When Ti3W2Ga3H [P63/mcm] is calculated with GGA-PBE, the ρ is 9.19 g/cm3, the formation energy with respect to competing phases is 74 meV/atom, the E_coh is 5.04 eV per atom and the DOS at E_F is 0.84 per eV per atom.
We ran r²SCAN on LiPt2Cu [Pmm2] and found that its ρ is 14.04 g/cm3, its E_coh is 4.61 eV per atom and its DOS at E_F is 0.341 per eV per atom.
We ran r²SCAN+rVV10 on LiMgAs [F-43m] and found that its ρ is 3.03 g/cm3, its formation energy with respect to competing phases is -90 meV/atom and its E_coh is 3.05 eV per atom.
We ran r²SCAN on P5S [Imm2] and found that its ρ is 2.10 g/cm3 and its E_coh is 3.33 eV per atom.
We ran r²SCAN on PuCl3 [P63/m] and found that its ρ is 5.71 g/cm3, its formation energy with respect to competing phases is -154 meV/atom and its E_coh is 4.24 eV per atom. When PuCl3 (P63/m) is measured, the density is 5.7 g/cm³ (298 K, X-ray).
We ran GGA-PBEsol on La4Pt3 [I-43d] and found that its ρ is 10.36 g/cm3 and its DOS at E_F is 1.10 per eV per atom.
When delafossite CuRhO2 [R-3m] is calculated with r²SCAN, the ρ is 7.04 g/cm3, the formation energy with respect to competing phases is -36 meV/atom and the E_coh is 4.56 eV per atom.
We ran r²SCAN on KSCN [Pbcm] and found that its ρ is 1.92 g/cm3, its formation energy with respect to competing phases is 34 meV/atom and its E_coh is 4.58 eV per atom. Experiment gives KSCN (Pbcm) a density of 1.886 g/cm³ (printed as relative density).